Simulation summary

CrV2CN2 (Fmmm, no. 69); r²SCAN (remark: doubtful: it includes the strain energy of another functional's geometry); E_form -0.75 eV/atom
Ag2MgZrSeS3 (Pm, no. 6); LDA; electron band mass 0.49 m_0
Cu3BiS4 (P-43m, no. 215); PBEsol; average DOS within approximately ±0.2 eV of the Fermi level 0.586 states/eV per atom
beta-MoGe2; PBEsol+DMFT; largest screened d-shell local moment in the paramagnetic phase 0.037 μ_B; largest instantaneous d-shell magnetic moment 1.713 μ_B; mass enhancement factor 1.070